Calculated properties

AgKMnTe2 in I-4m2
functional: HSE06 hybrid DFT
magnetic moment: 0.00 μB per atom